Computed values

Pd2TeSe6 (P-31m); HISS; N(E) within ~0.2 eV of EF 0.358 states/eV per atom
(010)-oriented monoclinic Si4 Sr5 surface (C2/m), t_film = 7.2 Å; DFT-r2SCAN; N(E) within ~0.2 eV of EF 0.567 states/eV per atom
(110)-oriented cubic Ga1 In1 La1 Y1 surface (F-43m), t_film = 7.9 Å; DFT-HSE06; N(E) within ~0.2 eV of EF 0.908 states/eV per atom
In1 Pt4, (100) film, slab thickness ca. 9 Å, Miller indices {310} in the underlying cubic lattice, Ir substitution at the outermost Pt positions; DFT-PBEsol; N(E) within ~0.2 eV of EF 1.311 states/eV per atom
(110)-oriented tetragonal Nb1 Pt2 surface (I4/mmm), t_film = 7.2 Å; DFT-r2SCAN; N(E) within ~0.2 eV of EF 0.583 states/eV per atom
(11-20)-oriented hexagonal N1 S1 Sc2 surface (P63/mmc), t_film = 8.3 Å; r2SCAN+D3(BJ); N(E) within ~0.2 eV of EF 0.346 states/eV per atom
(111)-oriented cubic Al3 Dy1 surface (Pm-3m), t_film = 7.3 Å; DFT-r2SCAN; N(E) within ~0.2 eV of EF 1.290 states/eV per atom; spin polarization near EF -64.21 %; maximum local spin moment 4.856 μ_B
(11-20)-oriented rhombohedral Mg1 O1 Sc2 surface (R3m), t_film = 6.4 Å; DFT (LDA); N(E) within ~0.2 eV of EF 0.909 states/eV per atom
Pd8Zn3P2 (Cmmm), (010) surface, 12.7 Å film; BEEF-vdW; N(E) within ~0.2 eV of EF 0.249 states/eV per atom
monoclinic Pt1 Se6 Ti1 V1 (Cm), sheet, N = 2 layers; HSE06+D3(BJ) (remark: doubtful: the run may have ended in a false, metastable or unconverged electronic or spin state); N(E) within ~0.2 eV of EF 0.116 states/eV per atom; spin polarization near EF 47.98 %; maximum local spin moment 1.621 μ_B
SrMg2AuGa (I4mm), (100) surface, 8.9 Å film; DFT-HSE06; N(E) within ~0.2 eV of EF 0.578 states/eV per atom
(11-20)-oriented trigonal As4 Ti1 Zr3 surface (P3m1), t_film = 7.5 Å; DFT (LDA); N(E) within ~0.2 eV of EF 0.686 states/eV per atom